First-principles data

We ran LAK on r²SCAN geometries on the 12 In atoms in a-In–Ga–Zn–O with cation ratio In:Ga:Zn = 1:4:1 (defect-free, quenched sample 6) (remark: such values missed their lab check, which had only other elements; a learned potential made the glass) and found that its mean size of the quadrupole coupling C_Q of ¹¹⁵In (over all) is 176 MHz, its mean size of the quadrupole coupling C_Q of ¹¹⁵In (over the 6 bonded to 5 O) is 186 MHz and its mean size of the quadrupole coupling C_Q of ¹¹⁵In (over the 4 bonded to 6 O) is 160 MHz.